DFT results

Task: estimate the DFT-r2SCAN result for ZrRh36Sn23 (#146).
Answer: shear modulus of elasticity 48 GPa and E 132 GPa

Q: What does DFT-PBEsol give for ZrTaSi (#62)?
A: The theoretical bandgap is 0.00 eV.